Calculated properties

Compound; Method; Remark; Electron barrier [eV]; Hole barrier [eV]; expt.
cubic Au(100) contact on monoclinic Li3TaO4(001), fit 2; r2SCAN+rVV10 with HSE06 band edges; this method failed a lab check: a barrier's change between two metals on one substrate; 2.50; 3.66; -
monoclinic NbSb2(20-1) contact on trigonal SrMg2N2(10-11), fit 2; r2SCAN+rVV10 with HSE06 band edges; this method failed a lab check: a barrier's change between two metals on one substrate; 2.07; 0.873; -
cubic Ag(111) contact on orthorhombic Rb2S3(010), fit 4; r2SCAN+rVV10 with HSE06 band edges; this method failed a lab check: a barrier's change between two metals on one substrate; 0.394; 2.00; -
Cr/Si(110); r2SCAN with HSE06 band edges; -; 0.376; 0.743; Cr on Si: Schottky barrier for electrons = 0.61 eV (n-type), Schottky barrier for holes = 0.5 eV (p-type)